Calculated properties

According to LDA, intermetallic RuRh in C2 (biaxially strained by +1% in the (010) plane) has a near-Fermi-level density of states (DOS, window half-width ≈ 0.2 eV) of 1.001 states/eV per atom.
At the GGA-PBEsol level, Pd2NiPtGe4 (palladium nickel platinum germanide) in Pm (biaxially strained by -3% in the (100) plane) shows a near-Fermi-level density of states (DOS, window half-width ≈ 0.2 eV) of 0.266 states/eV per atom, an elastic strain energy of 17.86 meV per atom and an average of the two in-plane principal stresses (tension taken as positive) of -5.987 GPa.
According to WC, intermetallic MnSnBi in Fmmm (biaxially strained by -1.5% in the (010) plane) has a near-Fermi-level density of states (DOS, window half-width ≈ 0.2 eV) of 0.611 states/eV per atom, a spin polarization ratio near the Fermi energy of -15.43 % and a largest local spin magnetic moment μ_spin of 3.156 Bohr magnetons.
According to r²SCAN, intermetallic Zr4AgCu in C2/m (+1.5% strain applied along the [010] axis) has a near-Fermi-level density of states (DOS, window half-width ≈ 0.2 eV) of 0.606 states/eV per atom, an elastic strain energy of 1.491 meV per atom and a tension-positive uniaxial stress of 1.588 GPa.
At the WC level, titanium arsenide (TiAs) in Fm-3m (biaxially strained by -1.5% in the (001) plane) shows a near-Fermi-level density of states (DOS, window half-width ≈ 0.2 eV) of 0.717 states/eV per atom, a mean Fermi velocity ⟨v_F⟩ of 4.624 10⁵ m/s, an elastic strain energy of 8.774 meV per atom and an average of the two in-plane principal stresses (tension taken as positive) of -5.587 GPa.
According to GGA-PBEsol, theta-tantalum nitride in P-6m2 (+2.4% strain applied along the [1-100] axis) has a near-Fermi-level density of states (DOS, window half-width ≈ 0.2 eV) of 0.030 states/eV per atom, an elastic strain energy of 10.85 meV per atom and a tension-positive uniaxial stress of 13.64 GPa.
At the SCAN level, Ta2WMoP4 (tantalum tungsten molybdenum phosphide) in Pmm2 (+1% strain applied along the [100] axis) shows a near-Fermi-level density of states (DOS, window half-width ≈ 0.2 eV) of 0.430 states/eV per atom.
According to GGA-PBE, TaNbRu5Co in Immm (-1.5% uniaxial strain along [100]) has a near-Fermi-level density of states (DOS, window half-width ≈ 0.2 eV) of 1.137 states/eV per atom, an elastic strain energy of 3.484 meV per atom and a tension-positive uniaxial stress of -5.229 GPa.
At the r²SCAN level, Al2AsN in Cm (+1% biaxial strain in the (010) plane, other dimensions held) shows a near-Fermi-level density of states (DOS, window half-width ≈ 0.2 eV) of 0.022 states/eV per atom, an elastic strain energy of 2.379 meV per atom and an average of the two in-plane principal stresses (tension taken as positive) of 2.468 GPa.
At the PBE+D3(BJ) level, Sn2GePb in Pmm2 shows a near-Fermi-level density of states (DOS, window half-width ≈ 0.2 eV) of 0.137 states/eV per atom.
At the GGA-PBE level, InGaSbBi in R3m (biaxially strained by +3% in the (10-10) plane) shows a near-Fermi-level density of states (DOS, window half-width ≈ 0.2 eV) of 0.121 states/eV per atom.
At the rSCAN level, MnVAsP in P3m1 (at a pressure of 6 GPa) shows a near-Fermi-level density of states (DOS, window half-width ≈ 0.2 eV) of 0.460 states/eV per atom, a mean Fermi velocity ⟨v_F⟩ of 2.928 10⁵ m/s, a spin polarization ratio near the Fermi energy of -27.21 % and a largest local spin magnetic moment μ_spin of 2.421 Bohr magnetons.
According to LDA, Ge2ZrNbO6 in P4/mmm has a near-Fermi-level density of states (DOS, window half-width ≈ 0.2 eV) of 0.359 states/eV per atom.
According to GGA-PBE, BaYAgCuO5 in P4mm (biaxially strained by -1% in the (001) plane) (remark: doubtful) has a near-Fermi-level density of states (DOS, window half-width ≈ 0.2 eV) of 0.458 states/eV per atom.
At the revPBE level, NiCoIn in P63/mmc (at 16 GPa) shows a near-Fermi-level density of states (DOS, window half-width ≈ 0.2 eV) of 1.065 states/eV per atom and a spin polarization ratio near the Fermi energy of -33.73 %.
At the GGA-PBE level, cubic Laves phase HfW2 (+1% strain applied along the [111] axis) shows a near-Fermi-level density of states (DOS, window half-width ≈ 0.2 eV) of 0.435 states/eV per atom, an elastic strain energy of 1.486 meV per atom and a tension-positive uniaxial stress of 2.683 GPa.